Crystal  System  Method  Remark  Result
α-cristobalite SiO2(101) with 2.4 OSiMe3 and 2.4 OH per nm²  C atom (in a molecule with no bond to the surface; bonded to 2 H and 2 C; one of 2 alike) of intact adsorbed BuPO3H2, coverage 0.61 per nm²  r2SCAN ΔSCF on r2SCAN+rVV10 geometries  its lab check passed, but had no case like this; one of several forms of this termination  core-level C 1s binding energy (from the vacuum level of the adsorbate-free surface, calibrated to one measured line) 290.10 eV
clean Ti(0001) surface  C atom (in C5H7O; bonded to 2 C and O, and to 2 Ti of the surface) of reacted acetylacetone (enol) (split into C5H7O (on Ti), O (on Ti) and H (on Ti)), coverage 0.84 per nm²  PBEsol ΔSCF on r2SCAN+rVV10 geometries  its lab check passed, but had no case like this; other products may be lower  core-level C 1s binding energy (from the Fermi level, calibrated to one measured line) 285.62 eV
bare NiSi (010) substrate (Pnma axes, b < a, c)  C atom (in C3H10NSi; bonded to 3 H and Si; one of 3 alike) of reacted SiMe3(NHSiMe3) (split into C3H9Si (on Si) and C3H10NSi (on Si)), coverage 0.44 per nm²  RPBE ΔSCF on r2SCAN+rVV10 geometries  its lab check passed, but had no case like this; the thin slab distorts; the surface is metastable, as it has a lower form; other products may be lower; a charge-transfer final state, so the main line may lie higher  core-level C 1s binding energy (from the Fermi level, calibrated to one measured line) 284.39 eV
clean Cu(111) surface  C atom (bonded to 3 H and N; one of 8 alike) of intact adsorbed Sn(NMe2)4, coverage 0.67 per nm²  PBEsol ΔSCF on r2SCAN+rVV10 geometries  its lab check passed, but had no case like this; partly dissociated, with a bond stretched by over 18%; at best metastable, as a reacted form is lower; a charge-transfer final state, so the main line may lie higher  core-level C 1s binding energy (from the Fermi level, calibrated to one measured line) 285.18 eV
clean h-La2O3(0001) surface  C atom (bonded to 3 H and Si; one of 2 alike) of intact adsorbed SiMe2(NMe2)2, coverage 0.83 per nm²  PBEsol ΔSCF on r2SCAN+rVV10 geometries  its lab check passed, but had no case like this; a little less sure, as it converged slowly  core-level C 1s binding energy (from the vacuum level of the adsorbate-free surface, calibrated to one measured line) 288.22 eV
hydroxylated wurtzite ZnO(10-10) bearing terminal OH, bridging OH and H2O at 3.0, 3.0 and 3.0 per nm² respectively  C atom (in C2H5Zn; bonded to 3 H and C) of the adsorbed product of the step O-H* + ZnEt2 → O-ZnEt* + C2H6, coverage 0.75 per nm²  HSE06 ΔSCF on r2SCAN+rVV10 geometries  its lab check passed, but had no case like this; the product may have lower forms  core-level C 1s binding energy (from the vacuum level of the adsorbate-free surface, calibrated to one measured line) 289.47 eV
hydroxylated α-Al2O3(0001), with 15.3 bridging OH per nm²  C atom (in a molecule with no bond to the surface; bonded to 3 H and C; one of 4 alike) of intact adsorbed SiH2(NEt2)2, coverage 0.73 per nm²  HSE06 ΔSCF on r2SCAN+rVV10 geometries  its lab check passed, but had no case like this  core-level C 1s binding energy (from the vacuum level of the adsorbate-free surface, calibrated to one measured line) 289.26 eV
hydroxylated monoclinic ZrO2(-111), with 4.5 bridging OH per nm²  C atom (bonded to 2 H, C and Al; C-C 1.53 Å, C-Al 2.01 Å) of intact adsorbed AlEt3, coverage 0.75 per nm²  PBEsol ΔSCF on r2SCAN+rVV10 geometries  its lab check passed, but had no case like this; a bond of the surface opens  core-level C 1s binding energy (from the vacuum level of the adsorbate-free surface, calibrated to one measured line) 287.82 eV
F-terminated m-HfO2(-111) (18.3 F nm⁻²)  C atom (bonded to 3 H and C; one of 3 alike) of intact adsorbed dicobalt hexacarbonyl tert-butylacetylene, coverage 0.76 per nm²  HSE06 ΔSCF on r2SCAN+rVV10 geometries  its lab check passed, but had no case like this; the surface is metastable, as it has a lower form; a bond of the surface opens; less sure, as electrons probably drifted into a level that the hole pulls down  core-level C 1s binding energy (from the vacuum level of the adsorbate-free surface, calibrated to one measured line) 290.63 eV
clean (111) facet of bixbyite-structured In2O3  C atom (bonded to 2 H, O and C) of intact adsorbed EtOH, coverage 0.56 per nm²  r2SCAN ΔSCF on r2SCAN+rVV10 geometries  -  core-level C 1s binding energy (from the vacuum level of the adsorbate-free surface, calibrated to one measured line) 292.10 eV
OH/NH-terminated β-Si3N4(0001) with 6.0 OH nm⁻² and 6.0 NH nm⁻²  C atom (in C11H24N3Zr; bonded to 3 H and N; one of 6 alike) of reacted ZrCp(NMe2)3 (turned into C11H24N3Zr (with H from the slab, on O)), coverage 0.67 per nm²  r2SCAN ΔSCF on r2SCAN+rVV10 geometries  its lab check passed, but had no case like this; the surface is metastable, as it has a lower form; other products may be lower  core-level C 1s binding energy (from the vacuum level of the adsorbate-free surface, calibrated to one measured line) 290.63 eV
clean Mo(110) surface  C atom (bonded to O and 2 C, and to Mo of the surface; one of 2 alike) of intact adsorbed 2,2,6,6-tetramethyl-3,5-heptanedione (enol), coverage 0.65 per nm²  RPBE ΔSCF on r2SCAN+rVV10 geometries  its lab check passed, but had no case like this  core-level C 1s binding energy (from the Fermi level, calibrated to one measured line) 285.16 eV
bare Ta(110)  C atom (bonded to 3 H and Si; one of 2 alike) of intact adsorbed SiMe2(NMe2)2, coverage 0.81 per nm²  PBEsol ΔSCF on r2SCAN+rVV10 geometries  its lab check passed, but had no case like this; at best metastable, as a reacted form is lower  core-level C 1s binding energy (from the Fermi level, calibrated to one measured line) 284.66 eV
bare, unpassivated (10-10) GaN  C atom (in C8H13Pt; bonded to 3 H and Pt; one of 2 alike) of reacted Pt(MeCp)Me3 (split into C8H13Pt (on Ga and N) and CH3 (on Ga)), coverage 1.01 per nm²  r2SCAN ΔSCF on r2SCAN+rVV10 geometries  its lab check passed, but had no case like this; other products may be lower  core-level C 1s binding energy (from the vacuum level of the adsorbate-free surface, calibrated to one measured line) 288.89 eV
bare AlN(10-10)  C atom (in C6H16NSi; bonded to 3 H and C; C-C 1.54 Å; one of 3 alike) of reacted SiH3(NiPr2) (split into C6H16NSi (on Al and N) and H (on Al)), coverage 1.08 per nm²  HSE06 ΔSCF on r2SCAN+rVV10 geometries  its lab check passed, but had no case like this; other products may be lower  core-level C 1s binding energy (from the vacuum level of the adsorbate-free surface, calibrated to one measured line) 290.36 eV
amorphous InGaZnO4 surface with OH at an areal density of 6.9 nm⁻²  C atom (in C12H33N4Zr; bonded to 2 H, N and C; one of 4 alike) of reacted Zr(NEtMe)4 (turned into C12H33N4Zr (with H from the slab, on Ga and O)), coverage 0.43 per nm²  HSE06 ΔSCF on r2SCAN+rVV10 geometries  its lab check passed, but had no case like this; one small patch, and a learned potential made the glass; the surface is metastable, as it has a lower form; other products may be lower  core-level C 1s binding energy (from the vacuum level of the adsorbate-free surface, calibrated to one measured line) 290.32 eV
bare Ru(0001)  C atom (bonded to H and 2 C, and to Ru of the surface; one of 4 alike) of intact adsorbed (benzene)(1,3-cyclohexadiene)ruthenium, coverage 0.99 per nm²  r2SCAN ΔSCF on r2SCAN+rVV10 geometries  its lab check passed, but had no case like this; partly dissociated, with a bond stretched by over 18%  core-level C 1s binding energy (from the Fermi level, calibrated to one measured line) 283.92 eV
bare TiN(100)  C atom (bonded to 2 H and 2 C) of intact adsorbed Si(nPr)(OMe)3, coverage 0.56 per nm²  PBEsol ΔSCF on r2SCAN+rVV10 geometries  its lab check passed, but had no case like this; the hole is probably overscreened in this small cell  core-level C 1s binding energy (from the Fermi level, calibrated to one measured line) 285.98 eV
bare (010)-oriented β-Ga2O3 surface  C atom (bonded to O and 2 C, and to O of the surface) of intact adsorbed hexafluoroacetylacetone (enol), coverage 0.73 per nm²  r2SCAN ΔSCF on r2SCAN+rVV10 geometries  its lab check passed, but had no case like this; the surface is metastable, as it has a lower form; at best metastable, as a reacted form is lower; a bond of the surface opens  core-level C 1s binding energy (from the vacuum level of the adsorbate-free surface, calibrated to one measured line) 294.55 eV
clean Ge(100)-p(2×2) surface with asymmetric dimers  C atom (bonded to H, 2 C and Mg; C-C 1.37 to 1.45 Å, C-Mg 2.52 Å; one of 2 alike) of intact adsorbed MgCp2, coverage 0.78 per nm²  r2SCAN ΔSCF on r2SCAN+rVV10 geometries  its lab check passed, but had no case like this; partly dissociated, with a bond stretched by over 18%; less sure, as electrons probably drifted into a level that the hole pulls down  core-level C 1s binding energy (from the vacuum level of the adsorbate-free surface, calibrated to one measured line) 289.20 eV
bare, unpassivated (100) MgO  C atom (bonded to N and 3 C; one of 2 alike) of intact adsorbed SiH2(NHtBu)2, coverage 0.71 per nm²  r2SCAN ΔSCF on r2SCAN+rVV10 geometries  its lab check passed, but had no case like this  core-level C 1s binding energy (from the vacuum level of the adsorbate-free surface, calibrated to one measured line) 290.56 eV
clean W(110) surface  C atom (bonded to 3 H and Al) of intact adsorbed AlMe2Cl, coverage 0.88 per nm²  r2SCAN ΔSCF on r2SCAN+rVV10 geometries  its lab check passed, but had no case like this; at best metastable, as a reacted form is lower  core-level C 1s binding energy (from the Fermi level, calibrated to one measured line) 283.10 eV
bare Ir(111)  C atom (bonded to 2 H, N and C; one of 2 alike) of intact adsorbed HNEt2, coverage 0.98 per nm²  PBEsol ΔSCF on r2SCAN+rVV10 geometries  its lab check passed, but had no case like this  core-level C 1s binding energy (from the Fermi level, calibrated to one measured line) 285.32 eV
zinc-blende ZnS(110) with one H2S per outermost Zn, two thirds intact and one third as SH + H  C atom (in C5H16NSi, which has no bond to the surface; bonded to 3 H and N; one of 2 alike) of reacted SiMe3(NMe2) (turned into C5H16NSi (with H from the slab, with no bond to the surface)), coverage 0.82 per nm²  HSE06 ΔSCF on r2SCAN+rVV10 geometries  its lab check passed, but had no case like this; the surface is metastable, as it has a lower form; other products may be lower  core-level C 1s binding energy (from the vacuum level of the adsorbate-free surface, calibrated to one measured line) 291.78 eV